- amorphous-phase InGaZnO4, In atom (bonded to 5 O at 2.10 to 2.17 Å), defect-free quenched configuration #6: HSE06 on r2SCAN geometries (remark: such values missed their lab check, which had only other elements; a learned potential made the glass; the sign means little, as η is near 1) ¹¹⁵In quadrupolar coupling constant C_Q -117 MHz